| Crystal | Symmetry | Case | Theory | Remark | Result |
|---|---|---|---|---|---|
| TaWRu₄Rh₂ | C2/m | - | r2SCAN+SOC | - | formation energy from the elements -0.23 eV/atom |
| ZrZnGa2 | P4/mmm | at 1.5 GPa | HISS | - | atomic volume 16.3 Å3/atom |
| Sc₂S₃ | C2/m | -0.75% uniaxial strain along [010] | r²SCAN | - | static dielectric constant κ 18.4 |
| Sn₃HgSeTe₃ | Amm2 | - | DFT-LDA | doubtful: it relaxed to a cell whose proportions differ from the given one's by over 8% | atomic volume 28.7 Å3/atom |
| CdZn₃SeTe₃ | R3m | - | N12 | - | formation energy from the elements -0.43 eV/atom |
| W₂Nb₃C₅ | P6̄m2 | - | HSE | - | electronic DOS in a window of about ±0.2 eV centered on the Fermi energy 0.433 states/eV per atom |
| Pd₄AgAu₃ | R3̄m | - | EAM (force field) | - | bulk modulus B 172 GPa |
| 3R-WS2 | R3m | +1.5% biaxial strain in the (0001) plane | rev-vdW-DF2 | - | strain-induced change in total energy 6.859 meV atom⁻¹; average of the two in-plane principal stresses (tension taken as positive) 4.129 GPa |